Computed values

With RPBE, we obtain for O diffusion along the Σ3 (112)[1-10] symmetric tilt grain boundary in fcc Ir (remark: the same calculation in r2SCAN missed its lab check) a Q ∥ [1-10] (incl. any defect formation) of 1.01 eV, a Q ∥ [11-1] (incl. any defect formation) of 1.66 eV, an activation energy difference relative to bulk diffusion, along the easiest direction of -1.62 eV and an activation energy in the easiest direction minus the bulk value, plus the segregation energy of -2.19 eV. Calculations on Mg diffusion within the Σ5 symmetric tilt grain boundary with (210) boundary plane and [001] tilt axis in fcc Rh with PBEsol (remark: the same calculation in r2SCAN missed its lab check) yield a Q ∥ [001] (incl. any defect formation) of 2.42 eV, a Q ∥ [1-20] (incl. any defect formation) of 2.76 eV, an activation energy difference relative to bulk diffusion, along the easiest direction of -1.50 eV and an activation energy in the easiest direction minus the bulk value, plus the segregation energy of -2.03 eV.